Formula & Space group & System & Functional & Voronoi spin population of the atom [electrons] \\
\hline
elemental silicon & - & $\mathrm{Al_{Si}}$-$\mathrm{V_{Si}}$ associate, charge -2, spin 1/2, about C2h symmetry, nucleus: Si with 4 Si at 2.34 to 2.37 Å, 2.36 Å from the atom with the most spin, mean of 4 alike & r2SCAN on HSE06 geometries & 0.019 \\
4H-carborundum & P6$_3$mc & $\mathrm{As_{Si}}$-$\mathrm{O_{C}}$ associate, 4H polytype, charge +2, spin 1/2, on the hexagonal site of C and the quasi-cubic site of Si, about Cs symmetry, nucleus: C with 3 Si at 1.89 to 1.91 Å and 1 As at 1.90 Å, 1.9 Å from the atom with the most spin, mean of 2 alike & r2SCAN on HSE06 geometries & 0.070 \\